First-principles data

Calculations on a neutral silicon monovacancy (next to 8 Mo and 2 Si) in Mo₈VNbSi₆ (#5) (32-atom cell) with r²SCAN+SOC yield a density of states within about 0.4 eV of the Fermi level of 0.636 states/eV per atom.
With DFT-LDA, we obtain for neutral aluminum on the titanium site in Al₃Ti₂Hf₂ (#65) (28-atom cell) a density of states within about 0.4 eV of the Fermi level of 0.659 states/eV per atom.
Calculations on AuPt₃ (#12) with SG4 yield a density of states within about 0.4 eV of the Fermi level of 1.166 states/eV per atom.
With r²SCAN, we obtain for ZrRb₂Cl₂I₄ (#12) a shortest distance between two atoms of 2.445 Å.
With HSE, we obtain for Cu₂Au₅(0 0 1) surface (#15) (3.6 Å film) a work function of 4.61 eV.
Calculations on a neutral Zn vacancy (site 6 of 6) in HgZn3S4 (R3m) (48-atom cell, from the pure elements) with r²SCAN yield a defect formation energy of 4.19 eV.
Calculations on Al₂PdMn(1 1 0) surface (#123) (4.0 Å film) with PBEsol+DMFT yield a largest lasting moment of a d shell in the paramagnet of 3.174 μB and a largest instantaneous moment of a d shell of 3.389 μB.
Calculations on AgPd₂Hf(1 1 0) surface (#123) (12.0 Å film) with HSE12s yield a density of states within about 0.2 eV of the Fermi level of 0.344 states/eV per atom.
Calculations on Mo₅Sc(0 1 0) surface (#65) (9.6 Å film) with r²SCAN+SOC yield a work function of 3.85 eV.
With rMS-RPBEl, we obtain for CoPtNi6 (P-6m2) a density of states within about 0.4 eV of the Fermi level of 1.301 states/eV per atom, a spin polarisation near the Fermi level of -69.38 % and a largest spin moment on one atom of 2.011 μB.
With BEEF-vdW, we obtain for a neutral molybdenum monovacancy (site 3 of 3) in Mo₇Ti (#166) (32-atom cell, Ti-rich) (remark: doubtful: it includes the strain energy of another functional's geometry) a defect formation energy of 3.58 eV.
Calculations on Cu₃Si(0001) surface (#194) (10.2 Å film) with PBEsol+D3(BJ)-ATM yield a work function of 4.97 eV.
Calculations on a neutral hafnium monovacancy in PdFe₄Hf (#216) (24-atom cell) with r²SCAN+rVV10 yield a density of states within about 0.4 eV of the Fermi level of 0.674 states/eV per atom, a spin polarisation near the Fermi level of -59.58 %, a net spin moment of the cell of 41.53 μB and a largest spin moment on one atom of 2.781 μB.
With GGA-PBEsol, we obtain for P substituting for N in Sc3N2 (P-3m1) (1 in 14) a density of states within about 0.4 eV of the Fermi level of 0.384 states/eV per atom.
With GGA-PBEsol, we obtain for gallium at the germanium position (4-fold site) in Zn₄CuCa₂Ge₃ (#21) (1 in 9) a lattice constant a of 5.741 Å, a lattice constant b of 5.783 Å, a lattice constant c of 10.76 Å, a mean distance from the doped site to its 4 nearest neighbours of 2.479 Å and a change in volume per atom of 0.103 %.
With HLE17, we obtain for Hf₂Be₁₇ (#166) a density of states within about 0.4 eV of the Fermi level of 0.162 states/eV per atom.
With GAM, we obtain for a sheet of CrMnSe4 a work function of 5.44 eV.
Calculations on the (110) surface of Ti2MoCu (Fm-3m) (8.7 Å film) with r²SCAN yield a work function of 4.42 eV.
Calculations on Al₂AgCo(112̄0) surface (#164) (8.5 Å film) with GGA-PBEsol yield a calculated band gap of 0.00 eV.
With r²SCAN, we obtain for the (0001) surface of Co3Ga2Al2 (R-3m) (19.2 Å film) a surface energy of 1.54 J/m².
Calculations on a neutral magnesium monovacancy in SnGa₂MgN₄ (#6) (32-atom cell) with GGA-PBEsol yield a calculated gap between filled and empty levels of 0.077 eV.
With DFT-LDA, we obtain for the (010) surface of PbCd2ZnSe4 (Cm) (4.2 Å film) an ionization potential of 5.68 eV.
Calculations on NiBaO₂(1 0 0) surface (#63) (11.3 Å film) with r²SCAN yield an electron affinity of 2.52 eV.
Calculations on silicon at the phosphorus position (4-fold site) in Zn₂Ag₂Sr₃P₄ (#164) (1 in 16) with GGA-PBEsol yield a substitution energy of 1.34 eV.